At the strained cells' stresses (r2SCAN+rVV10) level, 1T-SnSe2 in P-3m1 (temperature: 300, carriers: holes, doping: 20) shows a longitudinal elastic constant supplied to AMSET of 59 GPa.

According to strained cells' stresses (r2SCAN), tetragonal Ag3Sn4SiP6 in I-42m (temperature: 900, bands: hse06, carriers: electrons, doping: 19) has a longitudinal elastic constant supplied to AMSET of 107 GPa.

According to strained cells' stresses (r2SCAN+U), tetragonal LiCu2VO4 in I-42m (temperature: 600, bands: hse06, carriers: holes, doping: 19) has a longitudinal elastic constant supplied to AMSET of 134 GPa.

At the strained cells' stresses (r2SCAN) level, tetragonal Ag2ZnSiTe4 in I-4 (temperature: 600, bands: hse06, carriers: electrons, doping: 19) shows a longitudinal elastic constant supplied to AMSET of 70 GPa.

According to strained cells' stresses (r2SCAN+rVV10), rhombohedral ordered PbAs0.25P0.75 in R-3 has a longitudinal elastic constant supplied to AMSET of 31 GPa.

At the strained cells' stresses (r2SCAN) level, scheelite-type lead(II) tungstate in I41/a (temperature: 900, bands: hse06, carriers: electrons, doping: 19) shows a longitudinal elastic constant supplied to AMSET of 111 GPa.

According to strained cells' stresses (r2SCAN+rVV10), CsPbSb in P3m1 (temperature: 600, bands: hse06, carriers: holes, doping: 19) has a longitudinal elastic constant supplied to AMSET of 36 GPa.

According to strained cells' stresses (r2SCAN+rVV10), orthorhombic CdAsP in Pna21 (temperature: 300, bands: hse06, carriers: holes, doping: 19) has a longitudinal elastic constant supplied to AMSET of 92 GPa.

At the strained cells' stresses (r2SCAN+rVV10) level, hexagonal CeOBr2 in P63/mmc shows a longitudinal elastic constant supplied to AMSET of 68 GPa.

At the strained cells' stresses (r2SCAN+rVV10) level, cubic Sn3As4 in P-43m (temperature: 900, bands: hse06, carriers: holes, doping: 19) shows a longitudinal elastic constant supplied to AMSET of 80 GPa.

According to strained cells' stresses (r2SCAN), trigonal Cu2ZnTiTe4 in P31 (temperature: 900, bands: hse06, carriers: holes, doping: 19) has a longitudinal elastic constant supplied to AMSET of 58 GPa.

At the strained cells' stresses (r2SCAN+rVV10) level, NaAgIn2Se4 in P2/m shows a longitudinal elastic constant supplied to AMSET of 93 GPa.

According to strained cells' stresses (r2SCAN+rVV10), monoclinic BiSbSe3S in Cm (temperature: 600, bands: hse06, carriers: electrons, doping: 19) has a longitudinal elastic constant supplied to AMSET of 52 GPa.

At the strained cells' stresses (r2SCAN) level, orthorhombic BeGeN2 in Pna21 shows a longitudinal elastic constant supplied to AMSET of 418 GPa.

At the strained cells' stresses (r2SCAN+rVV10) level, monoclinic PbSn2GeTe4 in Pm shows a longitudinal elastic constant supplied to AMSET of 47 GPa.

At the strained cells' stresses (r2SCAN) level, cubic LaNiBi in F-43m (temperature: 900, bands: hse06, carriers: electrons, doping: 19) shows a longitudinal elastic constant supplied to AMSET of 130 GPa.

According to strained cells' stresses (r2SCAN), orthorhombic GaO (gallium(II) oxide) in Pbca (temperature: 300, bands: hse06, carriers: electrons, doping: 19) has a longitudinal elastic constant supplied to AMSET of 148 GPa.

According to strained cells' stresses (r2SCAN+rVV10), orthorhombic Sn3SeS2 in Pnma (temperature: 900, bands: hse06, carriers: electrons, doping: 19) has a longitudinal elastic constant supplied to AMSET of 59 GPa.

At the strained cells' stresses (r2SCAN+rVV10) level, tetragonal CdSb2 in I4122 (temperature: 600, bands: hse06, carriers: holes, doping: 19) shows a longitudinal elastic constant supplied to AMSET of 59 GPa.

At the strained cells' stresses (r2SCAN) level, ZB gallium monoarsenide shows a longitudinal elastic constant supplied to AMSET of 136 GPa.

According to strained cells' stresses (r2SCAN), orthorhombic NaAgSb2 in Pna21 (temperature: 900, bands: hse06, carriers: electrons, doping: 19) has a longitudinal elastic constant supplied to AMSET of 67 GPa.

At the strained cells' stresses (r2SCAN) level, trigonal YCuTe2 in P3m1 (temperature: 900, bands: hse06, carriers: holes, doping: 19) shows a longitudinal elastic constant supplied to AMSET of 89 GPa.

At the strained cells' stresses (r2SCAN) level, NaHgCdInTe4 in I-4 (temperature: 600, bands: hse06, carriers: holes, doping: 19) shows a longitudinal elastic constant supplied to AMSET of 44 GPa.

According to strained cells' stresses (r2SCAN), orthorhombic SbAs (antimony arsenide) in Pnma (temperature: 300, bands: hse06, carriers: electrons, doping: 19) has a longitudinal elastic constant supplied to AMSET of 44 GPa.